1. TlCs₂P₇ (space group #8): DFT-r2SCAN electronic permittivity by r2SCAN 5.68
2. VTl₃Se₄ (space group #62), temperature: 300: Boltzmann equation in r2SCAN mean width of the phonons, as a share of their frequency, at 300 K by the Boltzmann equation in r2SCAN 14.10 %
3. Cd₃SiAs₆ (space group #34): r2SCAN+rVV10 energy of formation -0.08 eV/atom
4. AgGaO2 (space group Pna21): r2SCAN's bands fitted to HSE06's (with spin-orbit coupling) band gap of the bands used, in HSE06 with spin-orbit coupling 1.78 eV
5. OsRu₃Ba₁₁KH₂₄O₃F (space group #6): DFT-HSE06 calculated band gap 3.29 eV
6. ordered Ge₀.₂₅Si₀.₇₅C (space group #31), temperature: 300, grain: 20: DFT-r2SCAN lattice thermal conductivity in its best direction at 300 K by the Boltzmann equation in r2SCAN 207.91 W/(m K), mean lattice thermal conductivity with one isotope of each element at 300 K by the Boltzmann equation in r2SCAN 235.13 W/(m K), share of the heat-carrying phonons' scattering that is by four-phonon collisions at 300 K by the Boltzmann equation in r2SCAN 1.0 %, free path beyond which half of the heat is carried at 300 K by the Boltzmann equation in r2SCAN 1017.6 nm, lattice thermal conductivity along a at 300 K by the Boltzmann equation in r2SCAN 199.80 W/(m K), lattice thermal conductivity along b at 300 K by the Boltzmann equation in r2SCAN 185.00 W/(m K)
7. Be2GeTe3 (space group R3m): r2SCAN+rVV10 energy of formation -0.28 eV/atom
8. LiNbO2 (space group P63/mmc), gap: G0W0, wavelength: 1550, thickness: 500: an independent-particle absorption spectrum (r2SCAN, shifted to G0W0's gap) calculated height of the onset of absorption above the band gap 0.00 eV, refractive index at 1550 nm 2.81, birefringence at 1550 nm 0.984
9. TiPd₂O₆ (space group #12): DFT-r2SCAN density 5.99 g/cm³, energy above competing phases 23 meV/atom, cohesive energy 4.71 eV/atom
10. Zr₂O₃ (space group #137): DFT-r2SCAN volume 11.3 Å³/atom
11. TaHg₄Bi₂O₃F₇ (space group #7): r2SCAN+rVV10 density 9.89 g/cm³, energy above competing phases 48 meV/atom, cohesive energy 3.88 eV/atom, states at Fermi level 0.06 per eV per atom
12. Cd₃Li (space group #221): DFT (LDA) shear modulus 18 GPa, Young's modulus 50 GPa